{"compound": "clean RuAl(110) surface", "system": "surface Al atom (bonded to 6 Ru and 3 Al, and to Cl of the adsorbate; level with the adsorbate-free surface's top heavy atom; one of 2 alike) beside reacted SiMe2Cl2 (split into C2H6Si (on Ru) and 2 × Cl (on Al and Ru)), surface concentration Γ = 1.00 nm⁻²", "method": "r²SCAN+rVV10", "remark": "other products may be lower", "Al-Ru bond length (min) [Å]": 2.53, "distance from Al to its farthest bonded Ru neighbor [Å]": 2.66, "shortest Al–Al bond length [Å]": 2.91, "largest bonded Al–Al distance [Å]": 2.99, "Al(surface)-Cl(adsorbate) bond distance [Å]": 2.44}